Computed values

compound & case & theory & remark & surface-normal component of the infrared intensity per cell [km/mol] \\
\hline
α-cristobalite SiO2(101) with 4.9 single silanols per nm² & band of the torsion of OH bonded to Ru (mixed with the torsion of OH bonded to Si; one mode per cell) at the reacting site after the step O-Ru(C5H5)* + H2O → O-Ru(OH)* + CpH (earlier: RuCp2 binds at O-H and loses Cp as CpH), 1.6 nm² cell & rev-vdW-DF2 & not checked against measurements; the product may have lower forms; less sure, as it couples to atoms that were held & 11 \\
β-Si3N4(0001) with 6.0 NH2 and 6.0 NH per nm² & band of the wag of NH2 bonded to two Si (one mode per cell) at the reacting site after the step N-MoF5* + N2H4 → N-MoF4(NHNH2)* + HF (earlier: MoF6 binds at N-H and loses F as HF; one surface proton had also moved), 1.5 nm² cell & PBEsol & not checked against measurements; the product may have lower forms & 15 \\
clean silicon (111)-2×2 with adatoms & band of the antisymmetric Si-H stretch of SiH2 bonded to C and Si (one mode per cell) at the reacting site after the step SiH3CH3(g) → SiH2CH3* + H* (at an adatom and the nearest rest atom (bare Si and bare Si)), 1.5 nm² cell & PBEsol & not checked against measurements; the product may have lower forms & 0.1 \\